First-principles data

bare θ-TaN(0001), ending in Ta, surface Ta atom (bonded to H and 3 N, and to N and C of the adsorbate; level with the adsorbate-free surface's top heavy atom; one of 2 alike) beside reacted SiMe2(NMe2)2 (split into C4H12NSi (on Ta) and C2H6N (on Ta)), coverage 1.12 per nm² by RPBE ΔSCF on r2SCAN+rVV10 geometries (remark: its lab check passed, but had no case like this; the surface is metastable, as it has a lower form; other products may be lower) -> Ta 4f7/2 core-level shift with respect to the substrate line -0.50 eV
monoclinic HfO2(-111) hydroxylated to 2.3 bridged and 2.3 terminal OH groups/nm², Ta atom (in C16H40N4Ta; bonded to 4 N, and to O of the surface) of reacted Ta(NtBu)(NEt2)3 (turned into C16H40N4Ta (with H from the slab, on O)), at a coverage of 0.57/nm² by HSE06 ΔSCF on r2SCAN+rVV10 geometries (remark: not checked against measurements; other products may be lower; less sure for a transition metal in a compound) -> core-level Ta 4f7/2 binding-energy shift (relative to Ta bonded to 4 N in gaseous Ta(NtBu)(NEt2)3) 0.44 eV